Calculated properties

compound  space group  functional  net magnetization [μB/atom]
NbZrGdB6  P63/mmc  r²SCAN  0.78
Ta9Te4  R-3m  r2SCAN+rVV10  0.00
ordered K0.5Na0.5HgCl3  Pmn21  r2SCAN+rVV10  0.00
Ir3CeSi2  Imma  GGA-PBE  0.00
Mo2VN3  P-6m2  r²SCAN  0.00
KNi2Se2  I4/mmm  GGA-PBEsol  0.00
half-Heusler LiMgSb  F-43m  HSEsol  0.00
K2NiS2  I4/mmm  r2SCAN+rVV10  0.00
Pt2ScY  P63/mmc  r²SCAN  0.00
SiIF5  P1  r2SCAN+D4  0.00
Ru2NpSi  Fm-3m  r²SCAN  0.76
AlAuTh  F-43m  r²SCAN  0.00
IrCoMnSi  P42/mmc  r²SCAN  1.25
CuFe4Au3O12  Im-3  r²SCAN  0.03
ZnBi2Te4  R3m  r2SCAN+rVV10  0.00
WV4O13  Pmm2  r²SCAN  0.00